DFT results

At the r²SCAN level, Hf$_{5}$Ir$_{3}$ (space group P6$_{3}$/mcm) shows a ⟨q$_{Bader}$⟩(Hf) of 1.45 e and a ⟨q$_{Bader}$⟩(Ir) of -2.42 e.

At the r2SCAN+rVV10 level, Co$_{2}$RuTa$_{4}$Se$_{12}$ (space group C2/m) shows a ⟨q$_{Bader}$⟩(Co) of 0.24 e, a ⟨q$_{Bader}$⟩(Ru) of 0.28 e, a ⟨q$_{Bader}$⟩(Ta) of 1.72 e and a ⟨q$_{Bader}$⟩(Se) of -0.64 e.

According to r2SCAN+rVV10, Tl$_{3}$Sb$_{2}$AsTe$_{6}$ (space group C2/m) has a ⟨q$_{Bader}$⟩(Tl) of 0.42 e, a ⟨q$_{Bader}$⟩(Sb) of 0.65 e, a ⟨q$_{Bader}$⟩(As) of 0.28 e and a ⟨q$_{Bader}$⟩(Te) of -0.47 e.

At the r²SCAN level, Hf$_{4}$Rh$_{3}$Zn (space group I4/mmm) shows a ⟨q$_{Bader}$⟩(Hf) of 1.56 e, a ⟨q$_{Bader}$⟩(Rh) of -1.87 e and a ⟨q$_{Bader}$⟩(Zn) of -0.62 e.

At the r²SCAN level, Zr$_{3}$Ag$_{2}$In$_{4}$ (space group C2/m) shows a ⟨q$_{Bader}$⟩(Zr) of 1.15 e, a ⟨q$_{Bader}$⟩(Ag) of -0.81 e and a ⟨q$_{Bader}$⟩(In) of -0.46 e.

According to r²SCAN, Ca$_{2}$NiPd$_{3}$As$_{4}$ (space group P$\bar{4}$m2) has a ⟨q$_{Bader}$⟩(Ca) of 1.45 e, a ⟨q$_{Bader}$⟩(Ni) of 0.01 e, a ⟨q$_{Bader}$⟩(Pd) of -0.48 e and a ⟨q$_{Bader}$⟩(As) of -0.37 e.

At the r²SCAN level, Ca$_{6}$Ge$_{2}$O (space group Fm$\bar{3}$m) shows a ⟨q$_{Bader}$⟩(Ca) of 1.28 e, a ⟨q$_{Bader}$⟩(Ge) of -2.57 e and a ⟨q$_{Bader}$⟩(O) of -1.55 e.

At the r²SCAN level, Ta$_{5}$NbC$_{6}$ (space group C2/m) shows a ⟨q$_{Bader}$⟩(Ta) of 2.02 e, a ⟨q$_{Bader}$⟩(Nb) of 1.80 e and a ⟨q$_{Bader}$⟩(C) of -1.98 e.

At the r²SCAN level, Y$_{4}$NiAl$_{3}$ (space group P4/mmm) shows a ⟨q$_{Bader}$⟩(Y) of 1.39 e, a ⟨q$_{Bader}$⟩(Ni) of -1.62 e and a ⟨q$_{Bader}$⟩(Al) of -1.32 e.

According to r²SCAN, Ca2MgZn (space group P4/mmm) has a ⟨q$_{Bader}$⟩(Ca) of 1.24 e, a ⟨q$_{Bader}$⟩(Mg) of -0.92 e and a ⟨q$_{Bader}$⟩(Zn) of -1.56 e.

According to r²SCAN, Hf$_{6}$CoGa$_{2}$ (space group P$\bar{6}$2m) has a ⟨q$_{Bader}$⟩(Hf) of 0.90 e, a ⟨q$_{Bader}$⟩(Co) of -2.18 e and a ⟨q$_{Bader}$⟩(Ga) of -1.62 e.

At the r²SCAN level, CaMg3Si4O12 (space group C2) shows a ⟨q$_{Bader}$⟩(Ca) of 1.62 e, a ⟨q$_{Bader}$⟩(Mg) of 1.77 e, a ⟨q$_{Bader}$⟩(Si) of 3.32 e and a ⟨q$_{Bader}$⟩(O) of -1.69 e.

According to r2SCAN+rVV10, VSe2 (space group P-6m2) has a ⟨q$_{Bader}$⟩(V) of 1.36 e and a ⟨q$_{Bader}$⟩(Se) of -0.68 e.

According to r2SCAN+U, La$_{2}$Np$_{2}$O$_{9}$ (space group P$\bar{1}$) has a ⟨q$_{Bader}$⟩(La) of 2.24 e, a ⟨q$_{Bader}$⟩(Np) of 2.83 e and a ⟨q$_{Bader}$⟩(O) of -1.13 e.

According to r²SCAN, Hf$_{3}$Zn$_{2}$Ga$_{2}$ (space group Immm) has a ⟨q$_{Bader}$⟩(Hf) of 1.16 e, a ⟨q$_{Bader}$⟩(Zn) of -0.66 e and a ⟨q$_{Bader}$⟩(Ga) of -1.07 e.

According to r²SCAN, ordered Ta$_{0.5}$Nb$_{0.5}$Mo$_{7}$ (space group Cmmm) has a ⟨q$_{Bader}$⟩(Ta) of 0.60 e, a ⟨q$_{Bader}$⟩(Nb) of 0.69 e and a ⟨q$_{Bader}$⟩(Mo) of -0.09 e.

At the r²SCAN level, NaRhBi (space group P4/nmm) shows a ⟨q$_{Bader}$⟩(Na) of 0.80 e, a ⟨q$_{Bader}$⟩(Rh) of -0.52 e and a ⟨q$_{Bader}$⟩(Bi) of -0.28 e.

According to r²SCAN, Mg$_{3}$Pd$_{2}$Cu (space group P4/mmm) has a ⟨q$_{Bader}$⟩(Mg) of 1.57 e, a ⟨q$_{Bader}$⟩(Pd) of -1.65 e and a ⟨q$_{Bader}$⟩(Cu) of -1.42 e.

At the r²SCAN level, Hf$_{5}$S$_{8}$ (space group C2/m) shows a ⟨q$_{Bader}$⟩(Hf) of 2.00 e and a ⟨q$_{Bader}$⟩(S) of -1.25 e.

According to r²SCAN, Pt$_{3}$AlSi$_{5}$ (space group C2/c) has a ⟨q$_{Bader}$⟩(Pt) of -2.26 e, a ⟨q$_{Bader}$⟩(Al) of 2.18 e and a ⟨q$_{Bader}$⟩(Si) of 0.92 e.

At the r²SCAN level, TlZnAlF$_{6}$ (space group Imma) shows a ⟨q$_{Bader}$⟩(Tl) of 0.92 e, a ⟨q$_{Bader}$⟩(Zn) of 1.53 e, a ⟨q$_{Bader}$⟩(Al) of 2.64 e and a ⟨q$_{Bader}$⟩(F) of -0.85 e.

According to r2SCAN+rVV10, Rb$_{4}$Ce$_{3}$TbS$_{8}$ (space group R$\bar{3}$m) has a ⟨q$_{Bader}$⟩(Rb) of 0.80 e, a ⟨q$_{Bader}$⟩(Ce) of 1.88 e, a ⟨q$_{Bader}$⟩(Tb) of 1.97 e and a ⟨q$_{Bader}$⟩(S) of -1.35 e.

According to r2SCAN+rVV10, RbKAsH (space group Cm) has a ⟨q$_{Bader}$⟩(Rb) of 0.73 e, a ⟨q$_{Bader}$⟩(K) of 0.77 e, a ⟨q$_{Bader}$⟩(As) of -1.09 e and a ⟨q$_{Bader}$⟩(H) of -0.41 e.

At the r²SCAN level, Pd4AuBi (space group C2/m) shows a ⟨q$_{Bader}$⟩(Pd) of -0.12 e, a ⟨q$_{Bader}$⟩(Au) of -0.25 e and a ⟨q$_{Bader}$⟩(Bi) of 0.72 e.

According to r²SCAN, Ag$_{2}$AsO$_{4}$ (space group Fddd) has a ⟨q$_{Bader}$⟩(Ag) of 0.90 e, a ⟨q$_{Bader}$⟩(As) of 2.76 e and a ⟨q$_{Bader}$⟩(O) of -1.14 e.

At the r2SCAN+rVV10 level, Sr$_{2}$MgBiSb (space group Cmc2$_{1}$) shows a ⟨q$_{Bader}$⟩(Sr) of 1.39 e, a ⟨q$_{Bader}$⟩(Mg) of 1.48 e, a ⟨q$_{Bader}$⟩(Bi) of -2.12 e and a ⟨q$_{Bader}$⟩(Sb) of -2.15 e.

According to r²SCAN, Ni$_{4}$CuGe (space group C2/m) has a ⟨q$_{Bader}$⟩(Ni) of -0.05 e, a ⟨q$_{Bader}$⟩(Cu) of 0.04 e and a ⟨q$_{Bader}$⟩(Ge) of 0.17 e.

At the r²SCAN level, Na2FeS2 (space group Ibam) shows a ⟨q$_{Bader}$⟩(Na) of 0.85 e, a ⟨q$_{Bader}$⟩(Fe) of 0.92 e and a ⟨q$_{Bader}$⟩(S) of -1.32 e.

At the r2SCAN+rVV10 level, C$_{9}$H$_{4}$CoN$_{2}$O$_{4}$ (space group P2$_{1}$/c) shows a ⟨q$_{Bader}$⟩(Co) of 1.40 e, a ⟨q$_{Bader}$⟩(C) of 0.59 e, a ⟨q$_{Bader}$⟩(O) of -1.26 e, a ⟨q$_{Bader}$⟩(N) of -1.34 e and a ⟨q$_{Bader}$⟩(H) of 0.24 e.

At the r2SCAN+rVV10 level, RbAgGa$_{2}$Br$_{8}$ (space group P$\bar{3}$) shows a ⟨q$_{Bader}$⟩(Rb) of 0.89 e, a ⟨q$_{Bader}$⟩(Ag) of 0.55 e, a ⟨q$_{Bader}$⟩(Ga) of 1.39 e and a ⟨q$_{Bader}$⟩(Br) of -0.53 e.

According to r²SCAN, Sc4In3Si (space group Pmm2) has a ⟨q$_{Bader}$⟩(Sc) of 1.47 e, a ⟨q$_{Bader}$⟩(In) of -1.39 e and a ⟨q$_{Bader}$⟩(Si) of -1.71 e.

At the r²SCAN level, MnTi$_{4}$N$_{5}$ (space group I4/m) shows a ⟨q$_{Bader}$⟩(Mn) of 1.38 e, a ⟨q$_{Bader}$⟩(Ti) of 1.88 e and a ⟨q$_{Bader}$⟩(N) of -1.78 e.